InGeS3, Zn on the In site (ZnIn) in a sheet, 1 in every 8 substituted | r2SCAN | electron work function 6.45 eV
L12 Ni3Ge in Pm-3m, (111) surface, 10.2 Å film | r2SCAN | electron work function 4.91 eV
TaSe2, S on the Se site (SSe) in a sheet, 1 in every 24 substituted | HISS | electron work function 5.82 eV
Ni2AuAgSn4 in C2/m, (010) surface, 10.2 Å film | PBEsol | electron work function 4.55 eV
Ag4Cu3 in C2/m, (001) surface, 22.6 Å film | vdW-DF-cx | electron work function 4.21 eV
Ag3Au2Pd2 in #12, (100) surface plane, 8.8 Å thin film | r2SCAN (remark: doubtful) | electron work function 4.47 eV
CuLaMg in #189, (10-10) surface plane, 6.6 Å thin film | PBEsol | electron work function 2.88 eV
Sc3CP in #63, (110) surface plane, 10.0 Å thin film | AM05 | electron work function 2.46 eV